First-principles data

Q: What does r2SCAN on r2SCAN+rVV10 geometries give for a surface Ge atom (bonded to H and 2 Ge, and to O of the adsorbate; level with the adsorbate-free surface's top heavy atom) beside reacted MoO2Cl2 (inserted into a surface Ge-Ge bond) on Ge(100)-(2×1), with one H on each dimer atom (coverage 0.78 per nm²) (remark: other products may be lower)?
A: The net Bader charge of the germanium atom in the ground state is 0.84 e and the q_Bader(Ge) with the core hole (hole charge included) is 0.74 e.